DFT results

With DFT (r2SCAN), we obtain for the (12-32) Ti7C6 surface (R-3, #148) a work function of 4.0 eV.
With DFT (r2SCAN), we obtain for the (331) surface of LiRhAl2 (Fm-3m) a work function of 4.0 eV.
Calculations on the (100) surface of Zr9C6As4 (C2/m) with DFT (r2SCAN) yield a work function of 4.2 eV.
With DFT (r2SCAN), we obtain for the (100) surface of NbW3Mo2 (Imma) a work function of 4.6 eV.
With DFT (r2SCAN), we obtain for the (01-18) MnFe6Co surface (R-3m, #166) a work function of 4.7 eV.
With DFT (r2SCAN), we obtain for the (103) CaPt2Al2 surface (I4/mmm, #139) a work function of 4.1 eV.
With DFT (r2SCAN), we obtain for the (201) surface of Na14Tl (P42/mnm) a work function of 2.6 eV.
Calculations on the (211) Zr4TiGe3 surface (I4/mcm, #140) with DFT (r2SCAN) yield a work function of 3.2 eV.